Computed values

Q: What does PBEsol+SOC give for Ru substituting for Ir in RbIrTe2 in R-3m (1 in 7) (remark: doubtful)?
A: The total magnetic moment per cell is 0.106 μ_B and the maximum atom-resolved spin moment is 0.013 μ_B.

Task: estimate the DFT-LDA result for a thallium dopant on a cadmium site (Tl_Cd) (site 4 of 4) in Cd4Zn4SSe7 in Pm, No. 6 (1 in 8) (remark: doubtful).
Answer: total magnetic moment per cell 0.183 μ_B and maximum atom-resolved spin moment 0.042 μ_B

Q: What does DFT (PBEsol) give for a neutral palladium monovacancy (V_Pd) (site 4 of 5) in CrPd14Te (chromium palladium telluride) in P4/mmm, No. 123 (32-atom cell) (remark: doubtful)?
A: The total magnetic moment per cell is 5.139 μ_B.

Task: estimate the DFT-LDA result for a neutral Zn vacancy in Mg2CdZn2O5 in C2 (30-atom cell).
Answer: total magnetic moment per cell 1.999 μ_B and maximum atom-resolved spin moment 0.268 μ_B

Task: estimate the DFT (PBEsol) result for a neutral potassium monovacancy (V_K) in KAuBr6 (potassium gold bromide) in P-1, No. 2 (32-atom cell) (remark: doubtful: the moment doesn't fit the electron count, so bands are partly filled on this k-mesh).
Answer: total magnetic moment per cell 0.664 μ_B and maximum atom-resolved spin moment 0.048 μ_B

Task: estimate the r²SCAN+rVV10 result for a nickel dopant on a manganese site (Ni_Mn) in Rb2NaMnF6 (rubidium sodium manganese fluoride) in I4/mmm, No. 139 (1 in 4) (remark: doubtful: the moment doesn't fit the electron count, so bands are partly filled on this k-mesh).
Answer: total magnetic moment per cell 13.13 μ_B and maximum atom-resolved spin moment 3.262 μ_B

Q: What does r²SCAN+rVV10 give for the neutral fluorine self-interstitial (F_i) in CsLaPbF6 (cesium lanthanum lead fluoride) in P3, No. 143 (27-atom cell)?
A: The total magnetic moment per cell is 1 μ_B and the maximum atom-resolved spin moment is 0.223 μ_B.

Task: estimate the HSE12 result for Hf substituting for W in D019 WCo3 in P63/mmc (1 in 6) (remark: doubtful).
Answer: total magnetic moment per cell 16.48 μ_B and maximum atom-resolved spin moment 1.371 μ_B

Task: estimate the HSE06 hybrid DFT result for Br substituting for Te in NaLiTe in Pnma (1 in 8) (remark: doubtful).
Answer: total magnetic moment per cell 0.500 μ_B and maximum atom-resolved spin moment 0.009 μ_B

Task: estimate the HSE06 hybrid DFT result for Zr substituting for Ta in K3Ta2BiO9 in P-3m1 (1 in 4) (remark: doubtful).
Answer: total magnetic moment per cell 1 μ_B

Task: estimate the r2SCAN meta-GGA result for Sb substituting for Te in Rb2TeCl6 in I4/m (1 in 4).
Answer: total magnetic moment per cell 1 μ_B and maximum atom-resolved spin moment 0.220 μ_B

Task: estimate the vdW-DF2 result for a neutral strontium monovacancy (V_Sr) (8-fold site) in Sr4Hf3TiO12 (strontium hafnium titanium oxide) in P-1, No. 2 (40-atom cell) (remark: doubtful).
Answer: total magnetic moment per cell 0.167 μ_B and maximum atom-resolved spin moment 0.019 μ_B

Task: estimate the BEEF-vdW result for Sr substituting for Rb (site 1 of 2) in RbCl in R3m (1 in 14) (remark: doubtful).
Answer: total magnetic moment per cell 0.002 μ_B and maximum atom-resolved spin moment 0.000 μ_B

Task: estimate the DFT-LDA result for a gallium dopant on a lead site (Ga_Pb) in Na2PbI4 (sodium lead iodide) in Cmmm, No. 65 (1 in 4) (remark: doubtful: the moment doesn't fit the electron count, so bands are partly filled on this k-mesh).
Answer: total magnetic moment per cell 0.772 μ_B and maximum atom-resolved spin moment 0.238 μ_B

Task: estimate the r2SCAN meta-GGA result for a nitrogen dopant on an oxygen site (N_O) (site 4 of 4) in ScTaO4 (scandium tantalum oxide) in P21, No. 4 (12.5% N).
Answer: total magnetic moment per cell 1 μ_B and maximum atom-resolved spin moment 0.532 μ_B

Q: What does r2SCAN meta-GGA give for an arsenic dopant on a selenium site (As_Se) (site 1 of 3) in Cd7Se3Te4 in R3m, No. 160 (1 in 9) (remark: doubtful: the moment doesn't fit the electron count, so bands are partly filled on this k-mesh)?
A: The total magnetic moment per cell is 0.536 μ_B and the maximum atom-resolved spin moment is 0.072 μ_B.